Simulation summary

When a recoiling Ga atom in GaSb (F-43m) (bonded to 4 Sb, 144-atom cell at 0 K, kicked along [0.27 -0.77 1], 48° from pointing at a bonded neighbour, on a line that passes 1.1 Å from the Ga atom 4.2 Å ahead, one trajectory after a recoil of 7.57 eV) is calculated with RPBE on r²SCAN geometries (remark: not checked against measurements), the trajectory maximum of E_pot − E_pot(perfect crystal) is 5.48 eV.